Simulation summary

We ran r2SCAN+rVV10 on the (211) facet of Bi4Pt3La3 (No. 220) (top layer Pt, then Bi and, on the other side, top layer 2 Bi, then Pt) and found that its surface energy averaged over both terminations is 1.03 J m⁻² and its mean tensile surface stress averaged over in-plane directions is 0.5 N/m. We ran r2SCAN+U on the (010) facet of TaCrCa2O6 (No. 14) (top layer 2 O, then Ca) and found that its surface energy γ is 1.62 J m⁻². We ran r2SCAN with HSE06 band edges on a P vacancy in Mg3Si6P8 (No. 212) (24e site at (0.11, 0.14, 0.38), most favorable growth conditions for the defect) (remark: further charges may be stable) and found that its midgap formation energy is 2.00 eV. When an Ag vacancy in AgBSe2 (No. 122) is calculated with r2SCAN with HSE06 band edges, the acceptor ionization energy (0/1−) is 0.06 eV and the (0/1−) charge transition level below the CBM is 2.56 eV. When the (100) facet of BeZn3O4 (No. 31) (top layer ZnBeO2, then O, from the bulk band edges) is calculated with r²SCAN, the ionisation energy is 6.69 eV. We ran HSE on H at an interstitial site in ZnCdS2 (No. 33) and found that its (1+/1−) charge transition level above the VBM is 2.20 eV and its (1+/1−) charge transition level below the CBM is 0.49 eV. We ran r2SCAN with HSE06 band edges on a Cl-on-O substitution in TiSr6O8 (No. 225) (Wyck. 24e, frac. coords [0.2, 0, 0]) (remark: further charges may be stable) and found that its PL FWHM (300 K, hole capture, initial charge 0) is 0.71 eV. When the (103) facet of Fe2Sr2OSe2F2 (No. 139) (top layer a half-occupied layer of FeO, then Se) is calculated with r²SCAN, the surface energy averaged over both terminations is 0.66 J m⁻² and the mean tensile surface stress averaged over in-plane directions is 0.3 N/m. When a neutral B vacancy in Co2TaB (No. 14) (B-rich limit) is calculated with r²SCAN, the unrelaxed formation energy E_f is 2.56 eV and the ΔM_tot is 0.2 μB. We ran r2SCAN with HSE06 band edges on a Mo-on-Nb substitution in Nb2O13Se4 (No. 7) (Wyckoff site 2a, x = 0, y = 0.0, z = 0) and found that its acceptor ionization energy (0/1−) is 2.87 eV, its (0/1−) charge transition level below the CBM is 0.85 eV, its (1−/2−) charge transition level above the VBM is 3.06 eV and its (1−/2−) charge transition level below the CBM is 0.66 eV. When Zr2CO (No. 15) is calculated with r²SCAN, the shortest Zr–C bond length is 2.24 Å and the shortest Zr–O bond length is 2.31 Å. We ran r²SCAN on a neutral Ta vacancy in TaLiO3 (No. 2) (Ta-rich limit) and found that its formation energy E_f is 14.74 eV.